Calculated properties

| Compound | Space group | Case | Functional | Remark | Result |
|---|---|---|---|---|---|
| monoclinic ZrO2 | P21/c, #14 | V_{O}-Ta_{Zr} complex, charge 0, spin 1/2, on the O site with 4 Zr at a mean 2.21 Å, about C1 symmetry, nucleus: Zr with 6 O at 2.04 to 2.31 Å, 3.32 Å from the atom with the most spin | PBEsol on HSE06 geometries | not checked against measurements | quadrupole coupling eQVzz/h of ⁹¹Zr -26.3 MHz |
| HfZrO4 | Pc, #7 | V_{O}-La_{Hf} complex, polar orthorhombic phase, Hf and Zr in alternate (001) planes, charge -2, spin 1/2, on the O site with 2 Hf and 1 Zr at a mean 2.11 Å, about C1 symmetry, nucleus: Zr with 7 O at 2.04 to 2.33 Å, 6.19 Å from the atom with the most spin | HSE06 | not checked against measurements | quadrupole coupling eQVzz/h of ⁹¹Zr 35.9 MHz; field-gradient asymmetry η 0.21 |